Computed values

When an isolated slab with 6 metal-atom layers built from bulk non-polar Pbcn HfO2 in the (100) orientation (indexed with a = 4.9 Å, b = 5.7 Å, c = 5.2 Å, coverage of 1 H2O per 30 Å² on each surface) is calculated with PBEsol on r2SCAN+rVV10 geometries (remark: not checked against measurements), the energy relative to the bulk monoclinic (P21/c) phase and free H2O at 0 K is 397.2 meV per cation and the energy of the crystal that it was cut from relative to the bulk monoclinic (P21/c) phase is 133.1 meV per cation.
We ran LDA on r2SCAN+rVV10 geometries on an M-phase (P21/c) Hf0.5Zr0.5O2 (100) film with 6 layers of metal ions and vacuum on both sides (Hf/Zr in alternate layers, double-sided adsorption, 2 H2O per side, cell area 27 Å²) (remark: not checked against measurements) and found that its energy relative to the bulk monoclinic (P21/c) phase and free H2O at 0 K is -158.8 meV per cation.
We ran LDA on r2SCAN+rVV10 geometries on a t-ZrO2 (112) slab in vacuum (P42/nmc, 8 cation layers) (indexed with a = 3.6 Å, b = 3.6 Å, c = 5.2 Å, coverage of 4 H2O per 37 Å² on each surface) (remark: not checked against measurements; it may have no barrier to the lower form; only metastable) and found that its energy relative to the bulk monoclinic (P21/c) phase and free H2O at 0 K is -258.7 meV per cation.